Relaxed structures from a DFT study of these cases:
- C on O's site with added H near the interface of amorphous Al2O3 on amorphous InGaZn4O7
- C on O's site near the interface of amorphous Al2O3 on amorphous InGaZn4O7

They can include metastable forms and reference structures, such as a clean host or a free molecule. Learned potentials proposed many of the starting structures, and made any amorphous part.

A periodic cell (Al52CGa11In11O154Zn44, charge +3, net moment 1 μB), relaxed in r2SCAN:
273
Lattice="11 0 0 0 11 0 0 0 25.5228" pbc="T T T"
Al 3.665 1.394 0.025
Zn 3.596 4.426 0.034
Zn 0.595 1.378 0.176
O 5.555 3.942 0.165
O 8.592 7.765 0.188
Al 10.716 4.607 0.354
Zn 2.275 7.002 0.396
Zn 10.546 7.92 0.414
Zn 5.123 8.675 0.383
Ga 6.681 0.516 0.523
O 7.032 9.745 0.595
In 7.586 5.831 0.653
O 3.241 8.871 0.799
Zn 8.645 2.339 1.408
O 3.002 5.607 1.442
O 6.035 7.212 1.424
O 3.965 1.914 1.692
O 10.44 1.573 1.806
O 7.772 4.007 2.049
O 6.902 1.377 2.135
O 10.851 4.487 2.15
O 0.89 7.613 2.087
In 7.748 8.457 2.132
In 5.731 3.203 2.245
Zn 4.484 6.528 2.352
Zn 1.36 5.706 2.569
O 8.725 6.622 2.6
Zn 2.375 8.9 2.618
Zn 10.657 10.904 2.743
Ga 3.047 0.963 2.999
O 9.528 9.36 2.99
O 1.651 10.692 2.996
Zn 0.321 2.785 3.157
O 4.896 4.881 3.294
Zn 10.466 7.651 3.47
In 8.929 4.817 3.638
O 3.792 7.888 3.615
O 6.941 9.565 3.686
Zn 6.306 0.6 3.829
O 2.144 2.411 3.807
O 4.38 10.974 3.79
O 5.457 2.494 4.368
O 1.929 5.438 4.447
Zn 5.239 8.945 4.433
In 3.442 3.843 4.561
Ga 8.644 9.991 4.639
O 10.165 3.353 4.703
O 10.266 0.162 4.792
Zn 5.727 5.762 4.813
O 0.948 8.394 4.808
Zn 1.071 10.361 5.001
O 9.935 6.325 5.069
Zn 2.611 7.261 5.052
O 7.54 5.001 5.276
O 7.638 0.41 5.382
Zn 4.255 0.54 5.648
O 6.331 7.378 5.592
In 0.342 4.821 5.737
Zn 9.379 1.574 5.884
Ga 8.107 6.841 5.927
O 8.89 8.639 5.898
O 4.607 4.646 6.048
In 6.401 3.237 6.144
O 2.385 0.231 6.15
O 4.925 9.72 6.207
In 10.783 7.968 6.519
O 1.704 3.559 6.712
O 3.241 7.628 6.836
Zn 1.427 1.639 6.933
Zn 6.565 10.71 6.861
O 5.356 1.418 7.035
O 8.151 2.466 7.146
Zn 5.317 8.075 7.236
Zn 2.857 9.559 7.265
O 0.466 6.152 7.463
O 10.64 1.438 7.603
O 0.851 9.312 7.617
O 8.564 6.748 7.78
Zn 4.561 5.08 7.913
O 6.111 3.948 8.224
Zn 2.214 6.839 8.22
O 6.681 9.491 8.364
Zn 4.117 1.153 8.51
Zn 10.983 10.749 8.498
Zn 9.617 2.797 8.557
Ga 1.819 3.802 8.55
O 5.491 6.679 8.577
Zn 6.87 2.208 8.662
Zn 7.17 5.535 8.761
O 2.471 2.099 8.921
Zn 10.1 5.673 8.87
O 3.784 10.255 8.872
O 2.987 5.116 9.065
In 8.228 8.366 9.178
O 8.667 4.397 9.355
O 0.273 3.984 9.515
O 9.436 10.047 9.598
O 5.624 1.262 9.862
O 2.192 7.659 9.937
Zn 5.573 10.09 9.946
O 8.455 1.941 10.142
O 1.058 10.896 10.19
O 10.14 7.02 10.314
Zn 5.447 7.15 10.446
O 7.403 6.987 10.53
In 2.759 9.56 10.576
Ga 8.379 0.197 10.677
In 1.947 1.656 10.937
Ga 8.216 3.642 11.007
Zn 3.335 5.19 10.991
Ga 0.809 7.213 11.002
O 4.639 8.751 11.187
O 7.11 10.036 11.201
Zn 10.729 9.986 11.237
Ga 5.306 2.315 11.305
O 3.596 3.184 11.431
O 6.446 3.769 11.446
Zn 0.128 4.318 11.497
O 3.264 0.253 11.748
Zn 8.804 6.754 11.835
O 9.282 4.801 12.022
O 1.516 5.721 11.963
O 4.746 6.035 12.028
O 0.384 2.47 12.107
O 0.686 8.642 12.119
O 9.425 0.018 12.231
O 5.534 1.36 12.906
Ga 9.93 1.593 13.016
Zn 5.97 4.886 12.977
Zn 4.72 7.88 12.952
Zn 7.531 9.463 12.967
O 8.289 2.487 13.17
Al 3.947 0.568 13.32
Zn 3.701 3.449 13.371
O 8.787 7.94 13.498
Al 1.965 6.234 13.686
O 2.985 7.672 13.775
Zn 10.733 8.428 13.834
Zn 8.93 4.347 13.928
O 2.922 1.796 14.004
O 6.233 8.356 14.148
Ga 6.98 1.595 14.206
Zn 1.192 2.582 14.2
O 2.594 4.707 14.292
O 7.388 5.532 14.264
O 4.166 10.117 14.3
O 10.839 1.183 14.486
O 10.65 3.912 14.485
O 0.511 6.774 14.515
O 7.111 10.733 14.563
O 1.083 9.667 14.694
C 5.218 3.623 14.776
Al 2.745 9.079 14.84
Al 7.628 7.356 14.942
O 5.46 2.387 15.303
Al 5.67 9.759 15.312
Al 0.186 10.903 15.576
O 4.787 4.447 15.836
O 7.955 1.692 15.901
Al 6.547 5.064 15.879
O 9.584 10.125 15.979
Al 2.873 4.54 16.113
O 1.599 3.274 16.227
Al 10.888 3.898 16.189
O 6.402 6.732 16.2
Al 8 10.924 16.2
O 2.411 6.251 16.331
Al 0.699 6.759 16.256
O 8.967 7.357 16.3
O 3.233 8.874 16.486
O 5.39 0.095 16.622
O 7.915 4.398 16.746
O 6.773 9.131 16.674
O 10.675 5.496 16.903
O 0.943 0.531 16.954
Al 5.05 1.755 17.038
O 0.477 8.298 17.117
Al 9.747 8.761 17.107
O 10.052 2.894 17.274
Al 8.196 2.641 17.44
Al 1.68 1.973 17.491
Al 8.959 5.704 17.558
O 3.431 1.645 17.776
Al 3.448 6.366 17.817
Al 6.446 7.557 17.806
Al 2.09 8.941 17.801
O 3.227 4.606 17.947
O 7.75 0.083 17.952
O 6.265 2.627 18.014
Al 6.138 10.334 18.104
O 5.082 6.503 18.422
O 7.789 6.648 18.57
O 2.503 7.463 18.703
O 9.534 9.467 18.715
O 1.234 2.909 18.931
O 2.332 10.27 18.895
O 5.813 8.849 18.995
O 8.85 2.022 19.094
Al 10.307 3.15 19.125
O 9.328 4.705 19.083
Al 9.004 0.239 19.306
Al 3.443 0.626 19.323
O 5.215 0.339 19.363
Al 2.609 4.125 19.584
Al 5.872 3.108 19.678
O 1.233 5.37 20.007
O 4.034 2.973 20.086
O 6.563 4.703 20.051
Al 8.259 5.668 20.144
Al 5.312 5.935 20.107
Al 10.066 8.612 20.136
O 0.789 8.547 20.202
O 10.726 0.347 20.281
Al 1.986 7.112 20.372
O 9.397 7.079 20.467
Al 1.266 10.284 20.454
O 3.686 5.52 20.593
Al 5.025 8.679 20.593
O 7.841 10.835 20.615
O 2.511 0.573 20.851
O 10.617 3.116 20.941
Al 6.218 0.406 20.977
O 3.325 8.378 21.024
O 6.072 2.151 21.156
O 5.913 7.219 21.164
Al 0.619 4.49 21.407
Al 10.806 1.52 21.703
O 9.604 9.256 21.715
O 5.34 10.022 21.651
Al 4.42 2.634 21.861
O 2.225 3.839 21.977
O 8.436 5.597 22.013
O 1.872 6.657 22.132
Al 9.088 7.337 22.209
Al 8.482 10.537 22.285
O 1.006 10.172 22.397
Al 3.341 5.355 22.482
Al 2.413 0.398 22.636
O 9.296 1.195 22.558
O 4.077 1.171 22.788
O 4.776 4.115 22.796
Al 3.031 8.1 22.789
O 6.878 0.375 22.976
O 1.127 1.701 22.962
O 10.834 4.871 22.965
O 7.687 7.988 23.007
O 4.269 6.848 23.131
Al 6.031 7.262 23.083
Al 9 4.628 23.342
O 10.495 7.538 23.299
O 7.596 3.433 23.399
Al 10.673 9.366 23.399
Al 5.11 10.581 23.405
O 3.311 9.88 23.509
Al 7.938 1.721 23.56
Al 0.87 6.386 23.675
Al 1.694 3.325 23.756
O 9.008 9.998 23.949
Al 6.084 4.262 24
O 2.332 5.121 24.065
O 5.797 8.897 24.096
O 6.588 5.922 24.197
O 1.991 7.888 24.24
Al 7.749 8.914 24.575
O 3.088 2.776 24.716
Al 2.166 9.606 25.026
O 5.088 0.428 25.104
O 0.46 3.211 25.115
O 9.113 4.765 25.127
O 0.347 9.565 25.114
O 8.027 1.514 25.282
O 0.393 6.167 25.439
O 2.219 0.367 25.485

A periodic cell (Al52CGa11In11O154Zn44, charge +1, net moment 1 μB), relaxed in r2SCAN:
273
Lattice="11 0 0 0 11 0 0 0 25.5228" pbc="T T T"
O 2.228 0.352 0.029
Zn 3.626 4.434 0.036
Al 3.666 1.387 0.061
Zn 0.592 1.351 0.202
O 5.576 3.932 0.169
O 8.599 7.776 0.185
Al 10.73 4.601 0.352
Zn 2.297 6.986 0.366
Zn 10.56 7.922 0.398
Zn 5.125 8.662 0.369
Ga 6.692 0.528 0.516
O 7.047 9.758 0.594
In 7.596 5.836 0.652
O 3.247 8.859 0.8
Zn 8.657 2.336 1.429
O 3.018 5.615 1.446
O 6.041 7.217 1.43
O 3.982 1.903 1.724
O 10.448 1.565 1.835
O 6.911 1.382 2.136
O 7.78 4.007 2.062
O 10.868 4.488 2.144
O 0.886 7.617 2.072
In 7.76 8.466 2.13
In 5.731 3.205 2.266
Zn 4.492 6.533 2.37
Zn 1.37 5.719 2.568
O 8.731 6.622 2.591
Zn 2.364 8.901 2.626
Zn 10.699 10.908 2.812
Ga 3.047 0.952 3.031
O 9.531 9.372 2.998
O 1.664 10.681 3.05
Zn 0.333 2.796 3.165
O 4.892 4.882 3.316
Zn 10.47 7.658 3.475
O 3.787 7.889 3.623
In 8.933 4.827 3.653
O 6.942 9.56 3.687
Zn 6.323 0.598 3.83
O 2.155 2.425 3.804
O 4.407 10.969 3.787
O 5.467 2.493 4.388
O 1.928 5.439 4.448
Zn 5.233 8.956 4.439
In 3.434 3.847 4.603
O 10.175 3.361 4.706
Ga 8.641 9.99 4.65
O 10.261 0.16 4.821
Zn 5.719 5.761 4.842
O 0.926 8.361 4.797
O 9.931 6.307 5.074
Zn 2.599 7.266 5.061
Zn 1.03 10.322 5.173
O 7.537 5.004 5.285
O 7.636 0.408 5.389
Zn 4.293 0.576 5.639
O 6.329 7.382 5.599
In 0.348 4.822 5.76
Zn 9.395 1.584 5.91
O 8.89 8.626 5.887
Ga 8.1 6.837 5.955
O 2.437 0.297 6.136
O 4.614 4.643 6.08
In 6.413 3.236 6.173
O 4.92 9.73 6.21
In 10.769 7.943 6.539
O 1.751 3.596 6.721
O 3.221 7.649 6.84
Zn 6.564 10.725 6.881
O 5.37 1.427 7.05
Zn 1.477 1.666 6.979
O 8.165 2.474 7.157
Zn 5.327 8.091 7.251
Zn 2.891 9.589 7.257
O 0.815 9.496 7.369
O 0.479 6.166 7.473
O 10.664 1.507 7.59
O 8.598 6.767 7.794
Zn 4.582 5.061 7.963
O 6.146 3.96 8.24
Zn 2.262 6.794 8.236
O 6.674 9.481 8.354
Zn 4.131 1.142 8.533
Zn 10.991 10.803 8.485
Zn 9.64 2.839 8.587
Ga 1.846 3.813 8.579
O 5.487 6.687 8.567
Zn 6.905 2.235 8.713
Zn 7.195 5.547 8.835
O 2.482 2.1 8.915
Zn 10.119 5.689 8.936
O 3.783 10.241 8.881
O 3.017 5.112 9.12
In 8.225 8.393 9.212
O 8.68 4.391 9.417
O 0.285 4.021 9.505
O 9.462 10.067 9.56
O 5.647 1.232 9.859
O 2.108 7.689 9.889
Zn 5.57 10.075 9.971
O 8.462 1.937 10.133
O 1.073 10.926 10.139
O 10.187 7.059 10.347
Zn 5.439 7.134 10.449
O 7.408 6.946 10.476
In 2.747 9.523 10.594
Ga 8.41 0.202 10.676
In 1.983 1.648 10.976
Ga 8.234 3.606 11.099
Zn 3.3 5.133 11.117
Ga 0.852 7.202 11.105
O 7.177 9.975 11.139
O 4.649 8.737 11.21
Zn 10.757 10.011 11.204
Ga 5.32 2.257 11.33
O 3.615 3.127 11.418
O 6.446 3.724 11.469
Zn 0.157 4.356 11.537
O 3.253 0.178 11.74
Zn 8.808 6.745 11.807
O 9.305 4.824 12.034
O 1.545 5.712 12.019
O 4.777 6.038 11.992
O 0.387 2.494 12.05
O 0.799 8.738 12.095
O 9.462 0.038 12.22
O 5.534 1.205 12.867
Ga 9.979 1.625 13.02
Zn 5.901 4.858 13.025
Zn 4.748 7.82 12.999
Zn 7.54 9.557 12.976
O 8.339 2.509 13.114
Al 3.937 0.469 13.315
O 8.807 8.01 13.33
Zn 3.916 3.335 13.421
O 2.992 7.588 13.795
Zn 10.749 8.503 13.775
O 2.938 1.73 13.928
Zn 8.919 4.399 13.955
Al 1.96 6.148 13.97
O 6.299 8.396 14.145
Zn 1.29 2.704 14.185
O 2.622 4.511 14.177
O 7.361 5.564 14.195
Ga 6.914 1.846 14.256
O 0.33 6.762 14.322
O 10.999 1.196 14.404
O 4.155 10.053 14.373
O 10.63 3.914 14.501
O 7.16 10.834 14.59
C 5.541 3.266 14.73
Al 7.787 7.382 14.84
O 1.17 9.628 14.778
Al 2.798 8.941 14.908
Al 5.735 9.826 15.289
Al 0.319 10.969 15.553
O 4.644 3.023 15.781
Al 6.321 5.193 15.841
O 7.97 1.835 15.907
O 4.563 5.594 15.938
Al 3.031 4.499 16.016
O 2.018 6.097 16.035
O 9.248 7.704 15.951
O 9.686 10.342 16.005
Al 8.116 0.121 16.136
Al 0.323 6.801 16.097
O 1.599 3.289 16.221
Al 10.9 3.938 16.207
O 6.91 6.764 16.28
O 3.291 8.48 16.535
O 5.38 0.247 16.569
O 6.529 9.123 16.725
O 7.662 4.37 16.812
O 10.383 5.521 16.843
O 0.972 0.572 16.986
Al 4.945 1.842 17.132
O 0.488 8.281 17.122
Al 9.836 8.924 17.057
O 9.993 2.972 17.286
Al 3.629 6.483 17.345
Al 1.674 2.029 17.489
Al 8.118 2.692 17.482
Al 8.763 5.526 17.629
O 3.242 4.681 17.838
Al 6.525 7.614 17.824
Al 2.087 8.704 17.843
O 7.77 0.046 17.875
O 3.364 1.625 17.894
Al 6.124 10.354 18.037
O 6.241 2.583 18.111
O 5.133 6.619 18.383
O 7.872 6.703 18.627
O 2.573 7.22 18.608
O 9.549 9.455 18.721
O 2.35 10.113 18.836
O 1.192 2.967 18.902
O 8.862 1.968 19.083
Al 10.284 3.124 19.126
O 5.962 8.915 19.085
O 9.217 4.617 19.153
Al 8.998 0.197 19.276
O 5.181 0.31 19.331
Al 3.408 0.469 19.263
Al 2.598 4.203 19.405
Al 5.819 3.182 19.714
O 1.244 5.311 20.031
Al 5.269 6.014 20.04
O 4.01 3.138 20.081
O 6.524 4.77 20.068
O 0.835 8.456 20.131
Al 10.103 8.535 20.104
Al 8.238 5.682 20.2
O 10.75 0.298 20.272
Al 2.128 6.986 20.315
Al 1.274 10.193 20.414
O 9.458 7.013 20.517
O 3.659 5.633 20.618
Al 5.077 8.708 20.599
O 7.826 10.857 20.603
O 2.509 0.499 20.795
Al 6.187 0.432 20.912
O 10.636 3.068 20.947
O 3.358 8.391 20.994
O 5.988 2.162 21.151
O 5.919 7.229 21.182
Al 0.678 4.407 21.414
Al 10.818 1.468 21.684
O 9.608 9.23 21.679
O 5.335 10.066 21.659
Al 4.305 2.694 21.841
O 2.281 3.788 22.056
O 8.414 5.601 22.064
O 1.89 6.66 22.13
Al 9.098 7.335 22.226
Al 8.476 10.523 22.256
O 1.029 10.107 22.362
O 9.308 1.172 22.549
Al 3.361 5.379 22.502
Al 2.419 0.366 22.588
O 4.031 1.201 22.77
O 4.78 4.136 22.813
Al 3.018 8.113 22.757
O 6.891 0.378 23.001
O 1.134 1.652 22.957
O 10.861 4.844 22.954
O 7.69 7.991 23.012
Al 6.032 7.265 23.08
O 4.268 6.88 23.156
Al 9.03 4.609 23.343
O 10.498 7.531 23.317
O 7.618 3.42 23.405
Al 10.683 9.355 23.38
Al 5.119 10.62 23.397
O 3.314 9.896 23.51
Al 7.962 1.704 23.565
Al 0.884 6.38 23.66
Al 1.708 3.299 23.783
O 9.021 9.988 23.923
Al 6.101 4.258 23.995
O 2.347 5.131 24.092
O 5.808 8.916 24.096
O 6.577 5.927 24.215
O 1.992 7.901 24.23
Al 7.752 8.926 24.569
O 3.084 2.772 24.767
Al 2.175 9.607 25.028
O 5.095 0.454 25.1
O 0.451 3.186 25.116
O 9.127 4.765 25.128
O 0.353 9.582 25.096
O 8.06 1.512 25.292
O 0.401 6.161 25.429

A periodic cell (Al52CGa11In11O154Zn44, charge +2), relaxed in r2SCAN:
273
Lattice="11 0 0 0 11 0 0 0 25.5228" pbc="T T T"
Al 3.676 1.389 0.038
Zn 3.624 4.426 0.039
Zn 0.601 1.357 0.184
O 5.579 3.945 0.17
O 8.608 7.775 0.188
Al 10.735 4.603 0.35
Zn 2.308 6.983 0.364
Zn 10.566 7.92 0.407
Zn 5.136 8.672 0.369
Ga 6.695 0.525 0.516
O 7.05 9.754 0.592
In 7.603 5.839 0.654
O 3.255 8.86 0.794
Zn 8.658 2.344 1.408
O 3.019 5.61 1.447
O 6.046 7.221 1.424
O 3.983 1.914 1.701
O 10.449 1.572 1.815
O 6.915 1.383 2.131
O 7.784 4.01 2.055
O 10.866 4.489 2.144
O 0.889 7.62 2.081
In 7.76 8.466 2.132
In 5.74 3.208 2.254
Zn 4.496 6.536 2.357
Zn 1.367 5.719 2.56
O 8.73 6.624 2.593
Zn 2.373 8.903 2.609
Zn 10.673 10.911 2.771
Ga 3.051 0.964 3.005
O 9.533 9.368 3.001
O 1.659 10.693 3.014
Zn 0.329 2.796 3.158
O 4.903 4.888 3.301
Zn 10.472 7.658 3.474
In 8.932 4.827 3.646
O 3.793 7.895 3.611
O 6.947 9.572 3.685
Zn 6.322 0.606 3.826
O 2.155 2.425 3.795
O 4.398 10.977 3.777
O 5.466 2.497 4.374
O 1.929 5.446 4.443
Zn 5.236 8.963 4.423
In 3.441 3.854 4.57
O 10.172 3.365 4.702
Ga 8.645 9.996 4.651
O 10.266 0.169 4.806
Zn 5.729 5.769 4.824
O 0.941 8.391 4.801
Zn 2.607 7.269 5.045
O 9.931 6.329 5.071
Zn 1.062 10.357 5.055
O 7.541 5.007 5.283
O 7.641 0.419 5.388
Zn 4.277 0.577 5.629
O 6.336 7.388 5.589
In 0.343 4.834 5.746
Zn 9.388 1.59 5.898
O 8.889 8.642 5.906
Ga 8.105 6.843 5.95
O 2.409 0.283 6.122
O 4.613 4.649 6.056
In 6.407 3.245 6.158
O 4.921 9.737 6.193
In 10.781 7.979 6.527
O 1.716 3.586 6.715
O 3.235 7.645 6.827
Zn 6.559 10.731 6.869
O 5.359 1.437 7.034
Zn 1.448 1.658 6.956
O 8.16 2.486 7.155
Zn 5.324 8.097 7.229
Zn 2.881 9.588 7.223
O 0.459 6.175 7.465
O 0.848 9.416 7.505
O 10.647 1.489 7.598
O 8.566 6.756 7.801
Zn 4.572 5.085 7.926
O 6.126 3.966 8.235
Zn 2.226 6.83 8.209
O 6.669 9.498 8.355
Zn 4.118 1.174 8.512
Zn 10.979 10.79 8.488
Zn 9.625 2.831 8.582
Ga 1.823 3.817 8.562
O 5.493 6.696 8.557
Zn 6.896 2.239 8.692
Zn 7.18 5.54 8.828
O 3.787 10.267 8.835
O 2.463 2.109 8.918
Zn 10.096 5.691 8.902
O 2.993 5.133 9.064
In 8.209 8.387 9.203
O 8.673 4.393 9.423
O 0.278 4.033 9.519
O 9.447 10.058 9.572
O 5.633 1.266 9.851
O 2.134 7.676 9.904
Zn 5.567 10.12 9.953
O 8.455 1.938 10.143
O 1.045 10.935 10.166
O 10.143 7.047 10.338
Zn 5.418 7.191 10.411
O 7.384 6.97 10.52
In 2.735 9.559 10.514
Ga 8.395 0.197 10.672
In 1.964 1.676 10.972
Zn 3.291 5.181 11.015
Ga 8.237 3.608 11.093
Ga 0.814 7.221 11.051
O 4.626 8.78 11.17
O 7.154 9.986 11.154
Zn 10.74 10.005 11.222
Ga 5.294 2.316 11.301
O 3.6 3.198 11.387
O 6.446 3.766 11.454
Zn 0.111 4.358 11.528
O 3.267 0.207 11.666
Zn 8.796 6.777 11.834
O 1.519 5.734 11.992
O 4.715 6.095 11.965
O 0.356 2.496 12.06
O 9.265 4.846 12.07
O 0.711 8.687 12.12
O 9.431 0.017 12.233
O 5.494 1.278 12.845
Zn 5.99 5.029 12.876
Ga 9.966 1.598 13.018
Zn 4.715 7.919 12.953
Zn 7.55 9.551 12.979
O 8.342 2.51 13.105
Al 3.909 0.518 13.248
Zn 3.868 3.443 13.371
O 8.79 7.965 13.473
O 2.877 1.79 13.8
Al 1.977 6.186 13.785
O 2.989 7.639 13.785
Zn 10.76 8.447 13.832
Zn 8.882 4.385 13.983
O 6.255 8.417 14.133
Ga 7.007 1.766 14.246
Zn 1.231 2.675 14.172
O 2.587 4.578 14.211
O 7.249 5.48 14.294
O 4.147 10.118 14.305
O 10.914 1.196 14.461
O 10.606 3.913 14.501
O 0.449 6.755 14.463
O 7.124 10.842 14.525
C 5.391 2.935 14.628
O 1.118 9.657 14.739
Al 7.693 7.431 14.938
Al 2.769 9.032 14.868
Al 5.703 9.844 15.274
Al 0.222 10.93 15.58
O 4.71 2.733 15.692
O 7.933 1.731 15.947
Al 2.965 4.475 16.045
Al 6.361 5.232 15.975
O 4.621 5.261 16.02
O 9.613 10.173 15.978
O 1.597 3.241 16.216
Al 10.89 3.873 16.201
O 2.245 6.137 16.231
Al 0.587 6.72 16.222
O 9.075 7.424 16.232
Al 8.01 10.948 16.196
O 6.6 6.903 16.252
O 3.307 8.74 16.488
O 5.366 0.169 16.614
O 6.855 9.29 16.63
O 7.768 4.441 16.787
O 10.589 5.461 16.902
O 0.906 0.541 17
O 0.51 8.259 17.126
Al 9.806 8.799 17.095
Al 4.966 1.75 17.231
O 9.996 2.915 17.286
Al 1.647 1.98 17.514
Al 8.15 2.669 17.482
Al 3.65 6.279 17.509
Al 8.912 5.663 17.569
Al 2.152 8.752 17.813
O 3.349 1.588 17.904
O 3.234 4.549 17.916
Al 6.521 7.602 17.868
O 7.782 0.139 17.966
O 6.245 2.638 18.087
Al 6.18 10.378 18.067
O 5.17 6.525 18.43
O 7.867 6.7 18.605
O 2.644 7.268 18.614
O 9.552 9.455 18.722
O 1.185 2.927 18.929
O 2.358 10.123 18.873
O 5.875 8.901 18.986
O 8.858 2.026 19.144
Al 10.292 3.156 19.14
O 9.29 4.684 19.105
Al 9.03 0.237 19.31
O 5.215 0.35 19.33
Al 3.421 0.469 19.305
Al 2.595 4.131 19.5
Al 5.859 3.17 19.73
O 1.252 5.322 20.019
O 4.043 3.083 20.117
O 6.568 4.75 20.096
Al 5.3 5.973 20.105
O 0.84 8.454 20.143
Al 10.111 8.559 20.116
Al 8.268 5.677 20.172
O 10.757 0.312 20.284
Al 2.122 7.002 20.311
Al 1.283 10.194 20.437
O 9.445 7.04 20.502
O 3.675 5.599 20.629
Al 5.057 8.7 20.577
O 7.849 10.833 20.615
O 2.517 0.503 20.822
Al 6.23 0.431 20.955
O 10.629 3.106 20.965
O 3.356 8.382 20.995
O 6.048 2.163 21.171
O 5.935 7.251 21.165
Al 0.658 4.458 21.423
O 5.338 10.056 21.63
Al 10.822 1.499 21.69
O 9.634 9.238 21.695
Al 4.376 2.666 21.867
O 2.256 3.815 22.034
O 8.436 5.602 22.046
O 1.891 6.656 22.126
Al 9.107 7.335 22.222
Al 8.499 10.52 22.27
O 1.043 10.105 22.378
O 9.312 1.18 22.549
Al 3.358 5.37 22.503
Al 2.424 0.369 22.609
O 4.06 1.182 22.777
O 4.788 4.13 22.817
Al 3.024 8.106 22.758
O 6.892 0.373 22.979
O 1.142 1.661 22.957
O 10.858 4.866 22.971
O 7.702 8 23.006
O 4.28 6.874 23.14
Al 6.042 7.277 23.081
Al 9.027 4.619 23.345
O 10.503 7.532 23.32
O 7.618 3.429 23.404
Al 10.694 9.353 23.39
Al 5.123 10.6 23.393
O 3.328 9.884 23.505
Al 7.958 1.712 23.554
Al 0.887 6.385 23.667
Al 1.711 3.307 23.771
O 9.031 9.993 23.936
Al 6.108 4.269 24.001
O 2.353 5.132 24.09
O 5.816 8.916 24.089
O 6.593 5.936 24.206
O 2 7.895 24.23
Al 7.766 8.924 24.573
O 3.099 2.773 24.738
Al 2.183 9.603 25.023
O 5.102 0.442 25.096
O 0.465 3.193 25.113
O 9.129 4.764 25.132
O 0.363 9.575 25.106
O 8.052 1.511 25.279
O 0.411 6.164 25.438
O 2.236 0.356 25.518
